- amorphous InGaZnO$_{4}$ quenched at 270 K/ps, 24 In atoms, sample 3, generated by quenching, no defect introduced: r²SCAN (remark: not checked against measurements; a learned potential made the glass) one-sigma scatter of initial-state 1s BE shifts among In atoms 0.33 eV, minimum minus mean In 1s binding energy in the initial-state approximation -0.93 eV, maximum initial-state In 1s binding-energy shift relative to the mean over these atoms 0.49 eV